At the PBE+D3(BJ) level, NbPt3S6Se2 (space group P2/m) shows a lattice constant a of 5.165 Å, a lattice constant b of 3.567 Å, a lattice constant c of 12.19 Å, a density of 7.606 g/cm³, a mean distance to the nearest neighbour of 2.432 Å and a β of the conventional cell of 90.30 °. According to PET-MAD-S 1.6 (machine-learned potential), monoclinic SnPbAg2S4 (space group C2/m) (-0.8% uniaxial strain along [100]) has a volume of 21.2 Å³ per atom. At the PBE level, tetragonal ordered Ga0.6Al0.4As0.6Sb0.4 (space group I-4m2) shows a lattice constant a of 4.204 Å, a lattice constant c of 29.62 Å, a density of 4.640 g/cm³, a mean distance to the nearest neighbour of 2.547 Å, a shortest distance from Sb to its first shell of neighbours of 2.645 Å and a longest distance from Sb to its first shell of neighbours of 2.651 Å. At the PBE+D3 level, In4AlAs5 (space group I-4m2) shows a volume of 27.9 Å³ per atom. According to HSEsol, a sheet of V2MoReSeS7 (on the lattice of W2MoReSeS7) has a net magnetic moment of 0.08 μB per atom. At the PBE level, monoclinic FeNi (space group P2/m) (+1.5% shear strain between [100] and [010]) shows a mean distance to the nearest neighbour of 2.492 Å, a shortest distance from Ni to its first shell of neighbours of 2.485 Å and a longest distance from Ni to its first shell of neighbours of 2.571 Å. According to r2SCAN, rhombohedral NbTi4N5 (space group R-3m) (on the lattice of Hf4NbN5) has a density of states within about 0.2 eV of the Fermi level of 0.503 states/eV per atom. According to PBEsol, cubic In2MgLi (space group F-43m) has a density of states within about 0.2 eV of the Fermi level of 0.491 states/eV per atom and a mean Fermi velocity of 9.337 10⁵ m/s.